First-principles data

## Cu (001)/WO3 (001) (monoclinic tungsten trioxide structure) interface
r²SCAN+rVV10 results
vertical distance across the interface: 1.55 angstrom

## Bi (0001)/HfO2 (−111) (baddeleyite structure) interface
r²SCAN+rVV10 results
vertical distance across the interface: 2.34 angstrom

## V (110)/TeO2 (101) (paratellurite structure) interface
r²SCAN+rVV10 results
remark: the interface didn't stay intact
vertical distance across the interface: 0.95 angstrom

## Os (0001)/Y2SiO5 (001) (X2 oxyorthosilicate structure) interface
r²SCAN+rVV10 results
vertical distance across the interface: 2.23 angstrom

## CuAu(101) on Ta3N5(011) (pseudobrookite structure)
r²SCAN+rVV10 results
vertical distance across the interface: 1.19 angstrom

## Ir (111)/LiTaO3 (10−10) (lithium niobate structure) interface
r²SCAN+rVV10 results
vertical distance across the interface: 2.09 angstrom

## Re (0001)/CaMoO4 (001) (scheelite structure) interface
r²SCAN+rVV10 results
remark: the interface didn't stay intact
vertical distance across the interface: 1.05 angstrom

## Cu (001)/MgF2 (101) (rutile structure) interface
r²SCAN+rVV10 results
vertical distance across the interface: 2.21 angstrom

## Ta (110)/WO3 (001) (monoclinic tungsten trioxide structure) interface
r²SCAN+rVV10 results
vertical distance across the interface: 0.98 angstrom

## W (110)/WO3 (001) (monoclinic tungsten trioxide structure) interface
r²SCAN+rVV10 results
vertical distance across the interface: 1.04 angstrom

## CuZn(110) on Ta2O5(110) (B-type pentoxide structure)
r²SCAN+rVV10 results
vertical distance across the interface: 2.14 angstrom

## Re (0001)/PbWO4 (101) (scheelite structure) interface
r²SCAN+rVV10 results
vertical distance across the interface: 2.21 angstrom

## Ta (110)/WSi2 (001) (molybdenum disilicide structure) interface
r²SCAN+rVV10 results
vertical distance across the interface: 1.56 angstrom

## Ir (111)/NiSi (210) (MnP structure) interface
r²SCAN+rVV10 results
vertical distance across the interface: 1.65 angstrom

## Ir (111)/Mo2C (111) (ζ-Fe2N structure) interface
r²SCAN+rVV10 results
vertical distance across the interface: 1.67 angstrom

## Ag (111)/BaO-terminated BaZrO3 (001) (cubic perovskite structure) interface
r²SCAN+rVV10 results
vertical distance across the interface: 2.86 angstrom